First-principles data

Compound	Space group	System	Method	N(E) within ~0.2 eV of E_F [states/eV per atom]	Electron spin polarization in an energy window around E_F [%]	Maximum site-projected spin moment [μB]
FeCo8	I4/mmm	+1.6% [100] uniaxial strain, lateral dimensions fixed	r2SCAN meta-GGA	0.690	-63.77	2.841